[HSE06 at r2SCAN's lattice] monoclinic HfO2, Si_Hf-Cu_i associate, q = +2, point group C1: length of the shortest Si–O bond at the defect center = 1.654 angstrom